crystal & space group & system & measured & method & remark & result \\
\hline
TaTi$_3$Si$_4$ & Pmmm, #47 & (001) biaxial strain, ε = +0.8% & - & DFT (LDA) & - & DOS near E$_F$ (about ±0.2 eV) 0.598 states/eV per atom; E(ε) − E(0) 0.924 meV per atom; average in-plane stress (tensile positive) 1.262 GPa \\
AgAl & P3m1, #156 & - & - & DFT-PBE & - & DOS near E$_F$ (about ±0.2 eV) 0.277 states/eV per atom; mean carrier speed at the Fermi energy 8.068 10⁵ m/s \\
WMo$_3$S$_4$Se$_4$ & P3m1, #156 & - & - & PBE+D3(BJ) & - & volume per atom 18 Å^3/atom \\
La$_3$Y$_3$TaNbSe$_{14}$ & P1, #1 & - & - & MACE-MPA-0 (machine-learned potential) & - & Hill shear modulus 17.19 GPa; Hill Young's modulus E$_H$ 44.83 GPa; Poisson's ratio (Hill) 0.304; v$_L$ (polycrystal) 3.252 km/s; polycrystalline transverse sound velocity 1.726 km/s; Debye temperature (elastic) 191.4 K \\
cubic strontium hafnate & - & - & SrHfO3 (orthorhombic perovskite, Pnma): shear modulus = 87.9 GPa (ceramic, 298 K, 91% dense, ultrasonic pulse-echo); SrHfO3 (perovskite, Pnma): Young's modulus = 194 GPa & rev-vdW-DF2 & - & Hill shear modulus 106.6 GPa; Hill Young's modulus E$_H$ 263.8 GPa; elastic stiffness constant C$_{11}$ 349.7 GPa; elastic stiffness constant C$_{12}$ 76.69 GPa; elastic stiffness constant C$_{44}$ 90.22 GPa \\
Sr$_2$TiRuO$_6$ & P4/mmm, #123 & +2.4% biaxial strain parallel to (001), zero out-of-plane strain & - & DFT-r2SCAN & - & theoretical E$_{gap}$ 0.0 eV \\
InAlBi$_2$ & R3m, #160 & - & - & PET-MAD-S 1.6 (machine-learned potential) & - & volume per atom 35 Å^3/atom \\
MgZnSSe & P3m1, #156 & - & - & HSE06@PBE & - & theoretical E$_{gap}$ 2.7 eV \\
MgSn$_2$O$_5$ & Cmcm, #63 & +2% [010] uniaxial strain, lateral dimensions fixed & - & MACE-MPA-0+D3(BJ) (machine-learned potential) & - & E(ε) − E(0) 4.041 meV per atom; applied uniaxial stress (σ > 0 for tension) 4.834 GPa \\
ScNbO4 & P-4m2 & - & - & DFT (LDA) & - & hole eff. mass (directional harmonic avg.) 1.181 mₑ \\
In$_6$GaTe$_6$Se & R3m, #160 & (0001) biaxial strain, ε = -1% & - & DFT-PBEsol & - & volume per atom 28 Å^3/atom \\
GeSi$_3$C$_3$Sn & P3m1, #156 & (10$\bar{1}$0) biaxial strain, ε = +1.5% & - & GFN1-xTB (tight binding) & - & volume per atom 14 Å^3/atom \\
Fe$_3$Co & Cmmm, #65 & uniaxial strain ε = -1.5% along [010] & - & MEAM (force field) & - & E(ε) − E(0) 1.726 meV per atom; applied uniaxial stress (σ > 0 for tension) -3.134 GPa \\
LiCu$_7$O$_4$ & C2/m, #12 & - & - & MACE-MPA-0 (machine-learned potential) & - & Hill shear modulus 11.81 GPa; Hill Young's modulus E$_H$ 34.13 GPa \\
Nd$_2$Mn$_{12}$As$_7$ & P$\bar{3}$, #147 & - & - & DFT-PBE & - & volume per atom 15 Å^3/atom \\
InSbTe$_3$ & R3m, #160 & - & - & PBE+D3(BJ) & - & ρ 6.680 g/cc; mean nearest-neighbour distance 2.985 Å; unit-cell edge length a 4.276 Å; lattice parameter c 29.16 Å; mean distance between the Te site and its first-shell neighbors 3.045 Å \\
FeNi$_3$B$_2$ & Fmm2, #42 & - & - & DFT-PBEsol & not the ground state & first-shell B bond distance (max.) 2.131 Å \\
Ti$_3$CN$_2$ & P$\bar{3}$m1, #164 & - & - & GFN1-xTB (tight binding) & - & volume per atom 9 Å^3/atom \\
MoReS$_3$Se & P3m1, #156 & (0001) biaxial strain, ε = +0.5% & - & PBE+D3(BJ) & - & unit-cell edge length a 3.151 Å; lattice parameter c 12.30 Å; ρ 7.183 g/cc; mean nearest-neighbour distance 2.418 Å; minimum first-shell coordination distance d$_{min}$ of Mo 2.401 Å; first-shell Mo bond distance (max.) 2.403 Å \\
HfNbN$_2$ & C2/m, #12 & uniaxial strain ε = +2.4% along [100] & - & DFT-r2SCAN & - & DOS near E$_F$ (about ±0.2 eV) 0.330 states/eV per atom \\
Pb$_2$TiHfO$_6$ & Amm2, #38 & - & - & DFT-r2SCAN & doubtful & electron effective mass m* 1.15 mₑ \\
Ge3Si7 & Imm2 & +3% biaxial strain in the (001) plane, other dimensions held & - & rVV10 & - & hole eff. mass (directional harmonic avg.) 0.148 mₑ \\
HfTiMo$_2$ & P2/m, #10 & P = 6 GPa & - & DFT-PBEsol & - & unit-cell edge length a 2.843 Å; unit-cell edge length b 4.306 Å; lattice parameter c 5.302 Å; ρ 10.81 g/cc; mean nearest-neighbour distance 2.664 Å; minimum first-shell coordination distance d$_{min}$ of Hf 2.703 Å \\
Nb$_2$Zr$_3$N$_5$ & R$\bar{3}$m, #166 & - & - & PET-OMAD-S (machine-learned potential) & - & ΔE$_f$ -1.6 eV atom⁻¹ \\